Computed values

Within r²SCAN, Li2AcInSe3S in Cm, No. 8 is found to have a directional harmonic mean hole mass ⟨1/m_h*⟩⁻¹ of 0.714 m0.
AuCd2GaTe4 in I-42m was studied in r²SCAN, where its directional harmonic mean hole mass ⟨1/m_h*⟩⁻¹ equals 0.115 m0.
Si5C4Ge in I-4 was studied in r²SCAN (remark: doubtful), where its directional harmonic mean hole mass ⟨1/m_h*⟩⁻¹ equals 0.617 m0.
BaNb2O6 in C2/m, No. 12 was studied in GGA-PBEsol (remark: doubtful), where its directional harmonic mean hole mass ⟨1/m_h*⟩⁻¹ equals 1.318 m0.
Cd3GeI8 in R-3m, No. 166 was studied in TPSS, where its directional harmonic mean hole mass ⟨1/m_h*⟩⁻¹ equals 1.091 m0.
MgCdAl4O8 in F-43m, No. 216 was studied in mBEEF (remark: doubtful), where its directional harmonic mean hole mass ⟨1/m_h*⟩⁻¹ equals 1.125 m0.
Within mBJ, LuSbO4 in Cmmm, No. 65 (remark: doubtful) is found to have a directional harmonic mean hole mass ⟨1/m_h*⟩⁻¹ of 2.213 m0.
Ra2LaBiO6 in C2/m was studied in r²SCAN (remark: doubtful), where its directional harmonic mean hole mass ⟨1/m_h*⟩⁻¹ equals 4.121 m0.